1. bare anatase TiO2(101), ordered monolayer of the sulfonic acid C10H5F17O3S (R-SO3H → RSO3* + H*, R = 1H,1H,2H,2H-perfluorodecyl, H* on a surface anion), 2.07 molecules per nm², 2 per cell: optB88-vdW on rev-vdW-DF2 geometries (remark: this kind of calculation missed its lab check; such changes were mostly too negative) ΔΦ (vacuum level shift, no band bending) 0.18 eV